Computed values

Si3Ge (P-4m2) with Te on 2.08% of the Ge sites (2.5×10²⁰ cm⁻³), ordered alloy, periodic array of neutral dopants, at the undoped r2SCAN lattice, no spin-orbit coupling by DFT-r2SCAN (remark: not checked against measurements) => unfolded spectral weight at the Fermi wave vector k_F 53 %, Te contribution to the band at the Fermi level 9.7 %, fraction of the band on the replaced host atom prior to doping, at the Fermi surface 0.9 %
2H-WS2 (P63/mmc) with N on 1.56% of the S sites (5.7×10²⁰ cm⁻³), bulk layered crystal, periodic array of neutral dopants, at the undoped r2SCAN+rVV10 lattice, no spin-orbit coupling by TASK on r²SCAN+rVV10 geometries (remark: not checked against measurements) => unfolded spectral weight at the Fermi wave vector k_F 52 %, N contribution to the band at the Fermi level 9.9 %, fraction of the band on the replaced host atom prior to doping, at the Fermi surface 0.5 %